Formula  Space group  Case  Method  Remark  Result
monoclinic ZrO2  P21/c  Ga on Zr's site next to Ge on Zr's site, charge -1, atom: O with 1 Ge at 1.88 Å and 2 Zr at 2.20 to 2.22 Å, 1.9 Å from the defect  PBEsol ΔSCF on r²SCAN geometries  such values missed their lab check  O 1s XPS chemical shift vs. the equivalent site in the defect-free crystal -0.27 eV; O 1s BE shift referenced to the mean over O sites in the pristine host -0.05 eV
zinc-blende GaP  F4̄3m  Zr on the Ga site, most stable geometry for each charge state  DD-r²SCAN  not checked against measurements  isotropic elastic dipole in charge state -1 with the Fermi level at the VBM (positive for lattice expansion) 7.3 eV